First-principles data

Formula & Space group & System & Theory & Remark & Result \\
\hline
TaN & P6̄m2 & Si randomly substituted for Ta, 2.9 per 100 lattice sites, or 6% of the Ta sites & DFT (PBEsol) & - & density ρ 14.6 g/cm^3; (V − V_perfect)/V_perfect at equal number of lattice sites (uncertainty ≥ 0.5 pp) -0.5 % \\
coherent interface of C54 TiSi2(001) with O-terminated α-quartz SiO2(0001) & - & matched at 1:1 surface cells, rotated by 0.1°, SiO2 strained by -2.9% and -3.4%, with a the shortest axis and c the longest & DFT (PBEsol) & the same calculation in r2SCAN missed its lab check; an idealized interface; the partner is strained, as a thick film wouldn't be; the bare oxygen-rich face may have a lower form & work of adhesion 5.74 J/m^2 \\
alpha-Si₃N₄ & P31c & As(Si) center, on the 6c site with 4 N neighbours at a mean 1.74 Å & HSE06 hybrid DFT & the host's gap may be too narrow; this method missed its lab check & E(-/+) - E_VBM 3.44 eV; E_CBM - E(-/+) 2.69 eV; E(3-/-) - E_VBM 5.14 eV; E_CBM - E(3-/-) 0.99 eV \\
antipolar orthorhombic (Pbca) ZrO2 with Bi on 6.25% of the cation sites and compensating vacancies on 1.56% of the O sites & - & stress-free, one quasi-random Zr30Bi2O63 cell & r2SCAN meta-GGA & not checked against measurements & theoretical bandgap (counting any defect levels) 2.9 eV \\
pristine Cu₂O(111) & - & ordered monolayer of the thiol C12H10S (R-SH → RS* + H*, R = biphenyl-4-yl, H* on a surface anion), 3.23 molecules per nm², 1 per cell & rev-vdW-DF2 & this kind of calculation missed its lab check; such tilts were far too large; a non-stoichiometric surface may be more stable; includes a rearrangement of the surface & polar angle of the tail axis measured from the substrate normal 48 degrees \\
Al(CH₃)₂ClF_ads → Al(CH₃)₂F_ads + Cl_ads on aluminum-terminated RuAl(100) & - & - & rev-vdW-DF2 & this method missed its lab check & barrier height from the adsorbed reactant to the transition state 0.09 eV \\
Si dangling bond bonded to two Si atoms and one O atom near the SiO₂/strained Si₀.₇₅Ge₀.₂₅(001) interface, Si₀.₇₅Ge₀.₂₅ at the in-plane lattice constant of Si & - & 0.7 Å into the Si0.75Ge0.25 from interface 2, total charge +1, reaction: Si-H + H in a bond of the channel → bare Si + H2 & HISS + transition-state theory with a kT/h prefactor & one path at one site in one model; the H2 is bound to the site; the same calculation in HSE06 missed its lab check & common logarithm of the forward rate coefficient in s⁻¹, with zero-point correction, at 125 °C -2.5; common logarithm of the forward rate coefficient in s⁻¹, with zero-point correction, at 400 °C 4.0; zero-point-corrected log10 of the reverse reaction rate in s⁻¹ at 125 °C 3.1; zero-point-corrected log10 of the reverse reaction rate in s⁻¹ at 400 °C 7.3 \\
zincite (ZnO) & - & Se(O) center, charge +1, spin 1/2, about C1 symmetry, nucleus: O with 4 Zn at 1.93 to 2.02 Å, 3.21 Å from the atom with the most spin & HSE06 hybrid DFT & - & ¹⁷O principal hyperfine coupling constant (smallest in magnitude) -1.05 MHz; ¹⁷O HFC principal value A_ii (second largest in magnitude) -1.14 MHz; oxygen-17 hyperfine interaction tensor eigenvalue farthest from zero -44.7 MHz; core contribution to the ¹⁷O Fermi contact term 12.6 MHz \\